DFT results

formula	case	functional	remark	result
lone Au atom adsorbed on Pt(111) with both in-plane lattice constants expanded by 3%	-	PBEsol	-	distance to the nearest Pt atom (at its lowest site) 2.63 Å; height above the clean surface's outermost atom (at its lowest site) 1.92 Å; Bader charge (at its lowest site) -0.02 e; magnitude of its Hirshfeld spin moment (at its lowest site) 0.00 μB; energy in the hcp hollow less that in the fcc hollow 0.179 eV
adsorbate-free amorphous InGaZnO4	one impact of a neutral 25 eV Ar atom, incident along the normal, aimed at a point 0.1 Å from the middle of the widest gap between the top atoms, on a line that passes 1.13 Å from O 1.8 Å below the top and 1.83 Å from Zn 2.4 Å below the top, slab at 0 K, depths below the host's highest atom, negative above it	r2SCAN molecular dynamics	one trajectory, not a mean; a learned potential made the glass	distance from the projectile to its nearest atom (at 43.9 fs) 1.96 Å; distance from the projectile to its nearest atom (at 53 fs) 2.27 Å; distance from the projectile to its nearest atom (at 74.9 fs) 1.89 Å; distance from the projectile to its nearest atom (at 110.2 fs) 2.73 Å; distance from the projectile to its nearest atom (at 193.8 fs) 3.01 Å; distance from the projectile to its nearest atom (at 298 fs) 3.28 Å
one N atom on free-standing graphene with a 21.8° tilt boundary of pentagons and heptagons	-	r2SCAN+rVV10	r2SCAN+rVV10 missed the one such barrier measured; bonds of the sheet break open	energy relative to the free atom (at the transition state for passing through) -1.06 eV; energy relative to ½ N2 (at the transition state for passing through) 3.71 eV; energy relative to an adatom on the pristine sheet (at the transition state for passing through) -0.61 eV
adsorbate-free Co (0001) facet	surface Co atom (bonded to 9 Co, and to Cl and Ta of the adsorbate; 0.1 Å above the adsorbate-free surface's top heavy atom; one of 2 alike) beside intact adsorbed TaCl5, coverage 1.19 per nm²	RPBE ΔSCF on r2SCAN+rVV10 geometries	its lab check passed, but had no case like this; its calibration, in a metal, may not carry over; about the mean of a spin-split line	core-level Co 2p3/2 binding energy (from the Fermi level, calibrated to one measured line) 778.17 eV